Computed values

compound & case & theory & remark & length of the breaking Si-Cl bond in the transition state [Å] & magnitude of the imaginary vibrational wavenumber at the saddle point, slab kept rigid [cm-1] & Q$_{ads}$^TS (Bader, net) [e] & E$_{ZPE}$(TS) − E$_{ZPE}$(IS) [eV] \\
\hline
reaction SiH3Cl* → SiH3* + Cl* on Si-terminated IrSi(011) (axes b < a < c) precovered with 8.9 Cl per nm² & surface cell area 1.57 nm² & rev-vdW-DF2 & the layer rearranges into a higher form than its reference, and a lower one may exist & 2.42 & 224 & 0.02 & -0.04 \\